InBi [R-3m] by PW91 (remark: doubtful: it includes the strain energy of another functional's geometry) -> enthalpy of formation 0.08 eV/atom
Sn5ZnO6 [P4mm] by PBE+D3(BJ) -> hole eff. mass (directional harmonic avg.) 1.327 mₑ
AuNiZn2 [Fm-3m] by DFT (r2SCAN) -> density of electronic states g(E) within roughly 0.2 eV on either side of the Fermi level 0.398 states/eV per atom, average v_F 8.661 10⁵ m/s
In3GaSe4 [P3m1] by PET-OMAD-S+D3(BJ) (machine-learned potential) (remark: without LO-TO splitting) -> highest-frequency Γ mode without LO–TO splitting 261 1/cm
Sn3Se5S, 2D slab by DFT-PBEsol (remark: doubtful) -> CBM depth below vacuum 5.22 eV
rhodium aluminide (RhAl) [Pm-3m], on the lattice of RhIn by MACE-MPA-0 (machine-learned potential) -> isotropic shear modulus μ (Hill approximation) 29.63 GPa, E_Hill 74.21 GPa, C11 81.01 GPa, C12 34.42 GPa, C44 34.80 GPa, isotropic Poisson ratio (VRH) 0.252
Pt3CuAl4 [R3] by MACE-MPA-0 (machine-learned potential) (remark: without LO-TO splitting) -> highest-frequency Γ mode without LO–TO splitting 331 1/cm
BaFeSn2O6 [P4/mmm] by MACE-MPA-0 (machine-learned potential) -> atomic volume 13.8 A^3/atom